| formula | system | method | remark | vertical (+1 → 0) level relative to the valence band maximum of 4H-SiC [eV] | E(q = 0, geometry of q = +1) − E(q = 0, relaxed geometry) [eV] | offset ΔQ of the potential energy minima in the configuration coordinate diagram, +1/0 [amu^½ Å] |
|---|---|---|---|---|---|---|
| an O vacancy near the interface of SiO2 on 4H-SiC(11-20) | 0.6 Å into the amorphous SiO2 from interface 2, at a site bonded to 1 C + 1 Si | hybrid DFT (HSE06) | one site in one model; this method missed its lab check; includes rebonding | 2.18 | 1.08 | 10.4 |